First-principles data

optB88-vdW predicts that InBi4Te7 [P-3m1] has a near-Fermi-level density of states (DOS, window half-width ≈ 0.4 eV) of 0.245 states/eV per atom. DFT (PBEsol) gives a neutral Zr monovacancy (V_Zr) (next to 3 C and 2 O) in Zr8C4O3 [C2/m] (cell size N_atoms = 30) a near-Fermi-level density of states (DOS, window half-width ≈ 0.4 eV) of 0.306 states/eV per atom. HISS gives a neutral Rh vacancy in Y3Rh2AuIn3 [P31m] (27-atom cell) a near-Fermi-level density of states (DOS, window half-width ≈ 0.4 eV) of 0.500 states/eV per atom. DFT (PBEsol) gives a neutral Zr interstitial in Zr2AuZn [I4/mmm] (32-atom cell) a near-Fermi-level density of states (DOS, window half-width ≈ 0.4 eV) of 0.861 states/eV per atom. HSE06 hybrid DFT predicts that a neutral Mg monovacancy (V_Mg) in GaPt5Mg [P4/mmm] (cell size N_atoms = 28) has a near-Fermi-level density of states (DOS, window half-width ≈ 0.4 eV) of 0.565 states/eV per atom. r²SCAN-L gives Al3Au4Sr2Ge [P-4m2] a near-Fermi-level density of states (DOS, window half-width ≈ 0.4 eV) of 0.418 states/eV per atom. HSE06 hybrid DFT gives a neutral Zr monovacancy (V_Zr) in CuRh2Zr [P4/mmm] (cell size N_atoms = 32) a near-Fermi-level density of states (DOS, window half-width ≈ 0.4 eV) of 0.619 states/eV per atom. DFT-LDA predicts that Mg-site Al (Al_Mg) in Ga2Mg [I4/mmm] (1 out of 9) (remark: doubtful) has a near-Fermi-level density of states (DOS, window half-width ≈ 0.4 eV) of 0.386 states/eV per atom. HSE06 hybrid DFT predicts that ordered Ba0.5Sr0.5Ge [Pmc2_1] has a near-Fermi-level density of states (DOS, window half-width ≈ 0.4 eV) of 0.283 states/eV per atom. r2SCAN meta-GGA gives Sn-site Pd (Pd_Sn) in SnTi2 [P6_3/mmc] (25% Pd-doped) a near-Fermi-level density of states (DOS, window half-width ≈ 0.4 eV) of 1.119 states/eV per atom. HSE06 hybrid DFT gives a neutral Rh vacancy (site 2 of 2) in Rh2PtAl [I-4m2] (32-atom cell) a near-Fermi-level density of states (DOS, window half-width ≈ 0.4 eV) of 0.588 states/eV per atom. DFT (PBEsol) gives Zn substituting for In (site 2 of 5) in Sr2MgIn7 [P-4m2] (1 in 28) a near-Fermi-level density of states (DOS, window half-width ≈ 0.4 eV) of 0.296 states/eV per atom.